DFT results

Compound	Space group	Functional	Result
ZrBe4N4	Pnma, No. 62	r2SCAN	average volume per atom 8.7 A^3/atom
Ca3Hf7C5O3N2	P4/mmm	r2SCAN	G-modulus 151 GPa; Young's modulus E 360 GPa
W3Nb6CsSi18N36	P-6m2, No. 187	r2SCAN	crystal density 4.28 g/cm3; energy relative to the most stable decomposition products 57 meV atom⁻¹; atomization energy per atom 6.14 eV/atom; density of states at the Fermi level 0.11 per eV per atom
SiOS3	P1, No. 1	r²SCAN+rVV10	G-modulus 6 GPa; Young's modulus E 15 GPa